Task: estimate the transition-state theory on CCSD(T)//PBE0-D3(BJ) result for the gas-phase reaction SeH(vinyl) → SeH2 + C2H2 (remark: not checked against measurements).
Answer: common logarithm of the unimolecular rate coefficient in the high-pressure limit (s⁻¹), 200 °C -22.1, common logarithm of the unimolecular rate coefficient in the high-pressure limit (s⁻¹), 300 °C -15.7 and common logarithm of the unimolecular rate coefficient in the high-pressure limit (s⁻¹), 400 °C -11.1

Q: What does transition-state theory on CCSD(T)//PBE0-D3(BJ) give for the gas-phase reaction InH2(OEt) → InH2(OH) + C2H4 (remark: not checked against measurements)?
A: The common logarithm of the unimolecular rate coefficient in the high-pressure limit (s⁻¹), 200 °C is -15.0, the common logarithm of the unimolecular rate coefficient in the high-pressure limit (s⁻¹), 300 °C is -10.0 and the common logarithm of the unimolecular rate coefficient in the high-pressure limit (s⁻¹), 400 °C is -6.5.

Task: estimate the transition-state theory on ωB97M(2)//PBE0-D3(BJ) result for the gas-phase reaction W(NtBu)2(NMe2)2 → W(NtBu)2H(NMe2) + MeN=CH2 (remark: not checked against measurements).
Answer: common logarithm of the unimolecular rate coefficient in the high-pressure limit (s⁻¹), 200 °C -10.9, common logarithm of the unimolecular rate coefficient in the high-pressure limit (s⁻¹), 300 °C -6.8 and common logarithm of the unimolecular rate coefficient in the high-pressure limit (s⁻¹), 400 °C -3.9

Task: estimate the transition-state theory on ωB97M(2)//PBE0-D3(BJ) result for the gas-phase reaction TiCl3(NHiPr) → TiHCl3 + HN=CMe2 (remark: not checked against measurements; the saddle lies below the separated products).
Answer: common logarithm of the unimolecular rate coefficient in the high-pressure limit (s⁻¹), 200 °C -6.9, common logarithm of the unimolecular rate coefficient in the high-pressure limit (s⁻¹), 300 °C -3.3 and common logarithm of the unimolecular rate coefficient in the high-pressure limit (s⁻¹), 400 °C -0.8

Task: estimate the transition-state theory on ωB97M(2)//PBE0-D3(BJ) result for the gas-phase reaction SiH(NMe2)3 → SiH2(NMe2)2 + MeN=CH2 (remark: not checked against measurements).
Answer: common logarithm of the unimolecular rate coefficient in the high-pressure limit (s⁻¹), 200 °C -21.8, common logarithm of the unimolecular rate coefficient in the high-pressure limit (s⁻¹), 300 °C -15.7 and common logarithm of the unimolecular rate coefficient in the high-pressure limit (s⁻¹), 400 °C -11.4

Task: estimate the transition-state theory on r²SCAN-D4//PBE0-D3(BJ) result for the gas-phase reaction SiH3(iPr) → SiH2 + C3H8 (remark: not checked against measurements).
Answer: common logarithm of the unimolecular rate coefficient in the high-pressure limit (s⁻¹), 200 °C -15.5, common logarithm of the unimolecular rate coefficient in the high-pressure limit (s⁻¹), 300 °C -10.5 and common logarithm of the unimolecular rate coefficient in the high-pressure limit (s⁻¹), 400 °C -6.9

Q: What does transition-state theory on r²SCAN-D4//PBE0-D3(BJ) give for the gas-phase reaction Al(vinyl)3 → AlH(vinyl)2 + C2H2 (remark: not checked against measurements; the saddle lies below the separated products)?
A: The common logarithm of the unimolecular rate coefficient in the high-pressure limit (s⁻¹), 200 °C is -7.0, the common logarithm of the unimolecular rate coefficient in the high-pressure limit (s⁻¹), 300 °C is -3.3 and the common logarithm of the unimolecular rate coefficient in the high-pressure limit (s⁻¹), 400 °C is -0.7.

Q: What does transition-state theory on ωB97M-V//PBE0-D3(BJ) give for the gas-phase reaction Sn(OiPr)4 → Sn(OH)(OiPr)3 + propene (remark: not checked against measurements)?
A: The common logarithm of the unimolecular rate coefficient in the high-pressure limit (s⁻¹), 200 °C is -13.1, the common logarithm of the unimolecular rate coefficient in the high-pressure limit (s⁻¹), 300 °C is -8.2 and the common logarithm of the unimolecular rate coefficient in the high-pressure limit (s⁻¹), 400 °C is -4.8.

Task: estimate the transition-state theory on ωB97M(2)//PBE0-D3(BJ) result for the gas-phase reaction Si(nBu)F3 → SiHF3 + C4H8 (C4H8: 1-butene) (remark: not checked against measurements).
Answer: common logarithm of the unimolecular rate coefficient in the high-pressure limit (s⁻¹), 200 °C -24.0, common logarithm of the unimolecular rate coefficient in the high-pressure limit (s⁻¹), 300 °C -17.5 and common logarithm of the unimolecular rate coefficient in the high-pressure limit (s⁻¹), 400 °C -12.9

Task: estimate the transition-state theory on ωB97M(2)//PBE0-D3(BJ) result for the gas-phase reaction Pb(OtBu)2 → Pb(OH)(OtBu) + Me2C=CH2 (remark: not checked against measurements).
Answer: common logarithm of the unimolecular rate coefficient in the high-pressure limit (s⁻¹), 200 °C -13.2, common logarithm of the unimolecular rate coefficient in the high-pressure limit (s⁻¹), 300 °C -8.5 and common logarithm of the unimolecular rate coefficient in the high-pressure limit (s⁻¹), 400 °C -5.2

Q: What does transition-state theory on r²SCAN-D4//PBE0-D3(BJ) give for the gas-phase reaction BCl2(OiPr) → BHCl2 + Me2CO (remark: not checked against measurements)?
A: The common logarithm of the unimolecular rate coefficient in the high-pressure limit (s⁻¹), 200 °C is -8.8, the common logarithm of the unimolecular rate coefficient in the high-pressure limit (s⁻¹), 300 °C is -4.9 and the common logarithm of the unimolecular rate coefficient in the high-pressure limit (s⁻¹), 400 °C is -2.2.

Q: What does transition-state theory on ωB97M(2)//PBE0-D3(BJ) give for the gas-phase reaction GeH3(OiPr) → GeH3(OH) + propene (remark: not checked against measurements)?
A: The common logarithm of the unimolecular rate coefficient in the high-pressure limit (s⁻¹), 200 °C is -14.9, the common logarithm of the unimolecular rate coefficient in the high-pressure limit (s⁻¹), 300 °C is -9.9 and the common logarithm of the unimolecular rate coefficient in the high-pressure limit (s⁻¹), 400 °C is -6.4.

Task: estimate the transition-state theory on ωB97M(2)//ωB97M-V result for the gas-phase reaction MoHI3 → MoI2 + HI (remark: not checked against measurements; the products need a change of spin).
Answer: common logarithm of the unimolecular rate coefficient in the high-pressure limit (s⁻¹), 200 °C -13.3, common logarithm of the unimolecular rate coefficient in the high-pressure limit (s⁻¹), 300 °C -8.5 and common logarithm of the unimolecular rate coefficient in the high-pressure limit (s⁻¹), 400 °C -5.1

Q: What does transition-state theory on ωB97M-V//PBE0-D3(BJ) give for the gas-phase reaction Si(nPr)4 → SiH(nPr)3 + propene (remark: not checked against measurements)?
A: The common logarithm of the unimolecular rate coefficient in the high-pressure limit (s⁻¹), 200 °C is -24.9, the common logarithm of the unimolecular rate coefficient in the high-pressure limit (s⁻¹), 300 °C is -18.1 and the common logarithm of the unimolecular rate coefficient in the high-pressure limit (s⁻¹), 400 °C is -13.3.

Task: estimate the transition-state theory on r²SCAN-D4//PBE0-D3(BJ) result for the gas-phase reaction SiCl3(NHMe) → SiHCl3 + HN=CH2 (remark: not checked against measurements).
Answer: common logarithm of the unimolecular rate coefficient in the high-pressure limit (s⁻¹), 200 °C -23.0, common logarithm of the unimolecular rate coefficient in the high-pressure limit (s⁻¹), 300 °C -16.8 and common logarithm of the unimolecular rate coefficient in the high-pressure limit (s⁻¹), 400 °C -12.4

Task: estimate the transition-state theory on r²SCAN-D4//PBE0-D3(BJ) result for the gas-phase reaction AsH2(iBu) → AsH + isobutane (remark: not checked against measurements; the products need a change of spin).
Answer: common logarithm of the unimolecular rate coefficient in the high-pressure limit (s⁻¹), 200 °C -8.5, common logarithm of the unimolecular rate coefficient in the high-pressure limit (s⁻¹), 300 °C -4.7 and common logarithm of the unimolecular rate coefficient in the high-pressure limit (s⁻¹), 400 °C -2.1

Q: What does transition-state theory on PBE0-D3(BJ) give for the gas-phase reaction GaMe2(O2CH) → GaHMe2 + CO2 (remark: not checked against measurements)?
A: The common logarithm of the unimolecular rate coefficient in the high-pressure limit (s⁻¹), 200 °C is -2.2, the common logarithm of the unimolecular rate coefficient in the high-pressure limit (s⁻¹), 300 °C is 0.5 and the common logarithm of the unimolecular rate coefficient in the high-pressure limit (s⁻¹), 400 °C is 2.5.

Q: What does transition-state theory on PBE0-D3(BJ) give for the gas-phase reaction SeHPh → Se + C6H6 (remark: not checked against measurements; the products need a change of spin)?
A: The common logarithm of the unimolecular rate coefficient in the high-pressure limit (s⁻¹), 200 °C is -8.6, the common logarithm of the unimolecular rate coefficient in the high-pressure limit (s⁻¹), 300 °C is -4.9 and the common logarithm of the unimolecular rate coefficient in the high-pressure limit (s⁻¹), 400 °C is -2.2.

Q: What does transition-state theory on ωB97M-V//PBE0-D3(BJ) give for the gas-phase reaction SnH3(NHtBu) → SnH3(NH2) + Me2C=CH2 (remark: not checked against measurements)?
A: The common logarithm of the unimolecular rate coefficient in the high-pressure limit (s⁻¹), 200 °C is -17.1, the common logarithm of the unimolecular rate coefficient in the high-pressure limit (s⁻¹), 300 °C is -11.8 and the common logarithm of the unimolecular rate coefficient in the high-pressure limit (s⁻¹), 400 °C is -8.0.

Task: estimate the transition-state theory on CCSD(T)//PBE0-D3(BJ) result for the gas-phase reaction Si(NHiPr)(NMe2)3 → SiH(NMe2)3 + HN=CMe2 (remark: not checked against measurements).
Answer: common logarithm of the unimolecular rate coefficient in the high-pressure limit (s⁻¹), 200 °C -21.8, common logarithm of the unimolecular rate coefficient in the high-pressure limit (s⁻¹), 300 °C -15.7 and common logarithm of the unimolecular rate coefficient in the high-pressure limit (s⁻¹), 400 °C -11.5

Task: estimate the transition-state theory on ωB97M-V//PBE0-D3(BJ) result for the gas-phase reaction SiH3(NEtMe) → SiH2 + HNEtMe (remark: not checked against measurements).
Answer: common logarithm of the unimolecular rate coefficient in the high-pressure limit (s⁻¹), 200 °C -17.5, common logarithm of the unimolecular rate coefficient in the high-pressure limit (s⁻¹), 300 °C -12.1 and common logarithm of the unimolecular rate coefficient in the high-pressure limit (s⁻¹), 400 °C -8.3

Q: What does transition-state theory on PBE0-D3(BJ) give for the gas-phase reaction MoO(OiPr)4 → MoO(OH)(OiPr)3 + propene (remark: not checked against measurements)?
A: The common logarithm of the unimolecular rate coefficient in the high-pressure limit (s⁻¹), 200 °C is -10.2, the common logarithm of the unimolecular rate coefficient in the high-pressure limit (s⁻¹), 300 °C is -5.9 and the common logarithm of the unimolecular rate coefficient in the high-pressure limit (s⁻¹), 400 °C is -2.9.

Task: estimate the transition-state theory on CCSD(T)//PBE0-D3(BJ) result for the gas-phase reaction AsH2(CF3) → AsH + CHF3 (remark: not checked against measurements; the products need a change of spin).
Answer: common logarithm of the unimolecular rate coefficient in the high-pressure limit (s⁻¹), 200 °C -14.3, common logarithm of the unimolecular rate coefficient in the high-pressure limit (s⁻¹), 300 °C -9.5 and common logarithm of the unimolecular rate coefficient in the high-pressure limit (s⁻¹), 400 °C -6.0

Task: estimate the transition-state theory on CCSD(T)//PBE0-D3(BJ) result for the gas-phase reaction Ti(OEt)4 → Ti(OH)(OEt)3 + C2H4 (remark: not checked against measurements).
Answer: common logarithm of the unimolecular rate coefficient in the high-pressure limit (s⁻¹), 200 °C -16.2, common logarithm of the unimolecular rate coefficient in the high-pressure limit (s⁻¹), 300 °C -11.0 and common logarithm of the unimolecular rate coefficient in the high-pressure limit (s⁻¹), 400 °C -7.3